When an ordered monolayer of the phosphonic acid C12H27O3P (R-PO(OH)2 → RPO3* + H2, R = dodecyl) on clean silver (111) surface is calculated with optB88-vdW on rev-vdW-DF2 geometries (remark: this kind of calculation missed its lab check), the SAM packing density with the lowest energy per adsorbate (3.47 vs 3.97 vs 4.63) is 3.47 molecules/nm².
When an ordered monolayer of the phosphonic acid C4H11O3P (R-PO(OH)2 → RPO3H* + ½ H2, R = butyl) on clean palladium (111) surface is calculated with BEEF-vdW on rev-vdW-DF2 geometries (remark: this kind of calculation missed its lab check; r2SCAN+rVV10's magnetism here may be an artefact), the SAM packing density with the lowest energy per adsorbate (3.81 vs 4.36 vs 5.09) is 3.81 molecules/nm².